crystal; space group; case; theory; remark; result
CuAu-I ordered InGaAs2; P-4m2; -; r²SCAN+SOC; The undoped crystal's own electrons and holes change the coefficient by 10 μV/K or more up to 10¹⁸ per cm³ at 600 K and up to 10¹⁹ at 900 K, and the second set's often at heavier doping and lower temperature too. Those values, of which some even have their sign reversed, hang on the gap, and on giving electrons and holes the same relaxation time. r2SCAN usually makes a gap too narrow. HSE06 gives these bands a gap of 0.59 eV; "undoped conductivity over relaxation time (300 K) 0.0035 ×10¹⁸ per Ω m s; undoped conductivity over relaxation time (600 K) 0.15 ×10¹⁸ per Ω m s; undoped conductivity over relaxation time (900 K) 0.62 ×10¹⁸ per Ω m s"
monoclinic CsFeI₃; #15; -; r²SCAN+U+rVV10; -; "nearest neighbours (Fe–I) 2.81 Å; nearest neighbours (Cs–I) 4.03 Å"
AgMgGaSe3; Cm; -; r²SCAN+rVV10 and r²SCAN; signs depend on the cell's orientation; "piezoelectric strain coefficient (d11) -3.4 pC/N; piezoelectric strain coefficient (d12) 0.4 pC/N; piezoelectric strain coefficient (d13) 2.5 pC/N; piezoelectric strain coefficient (d15) 7.2 pC/N; piezoelectric strain coefficient (d24) -9.4 pC/N; piezoelectric strain coefficient (d26) -9.5 pC/N"
CdI2-type cobalt dioxide; -; at 300 K; r²SCAN+U+rVV10; -; "lattice thermal conductivity within one 100 nm grain (a) 100 W/(m K); lattice thermal conductivity within one 100 nm grain (b) 100 W/(m K); lattice thermal conductivity within one 100 nm grain (c) 2.5 W/(m K)"
Hf2Pd2AlSb; I-42d; -; r2SCAN meta-GGA; -; "strongest infrared line 188 cm-1; strongest infrared line's intensity 241 km/mol; total infrared intensity 1058 km/mol; highest polar longitudinal frequency 283 cm-1"
SrH4P2O6; P-1; -; r²SCAN+rVV10; -; "rms displacement at 298 K (Sr, a) 0.096 Å; rms displacement at 298 K (Sr, b) 0.086 Å; rms displacement at 298 K (Sr, c) 0.126 Å; rms displacement at 298 K (H, a) 0.182 Å; rms displacement at 298 K (H, b) 0.177 Å; rms displacement at 298 K (H, c) 0.175 Å"
orthorhombic BaSrZnP₂; #36; -; r²SCAN+SOC; The undoped crystal's own electrons and holes change the coefficient by 10 μV/K or more up to 10¹⁸ per cm³ at 900 K, and the second set's often at heavier doping and lower temperature too. Those values hang on the gap, and on giving electrons and holes the same relaxation time. r2SCAN usually makes a gap too narrow. HSE06 gives these bands a gap of 1.28 eV; "undoped Seebeck coefficient (600 K) -206 μV/K; undoped Seebeck coefficient (900 K) -173 μV/K"
monoclinic Li₅TaO₅; #12; at 300 K; r2SCAN meta-GGA; -; "median speed (heat carriers along the best direction) 3.5 km/s; median lifetime (heat carriers along the best direction) 3.6 ps"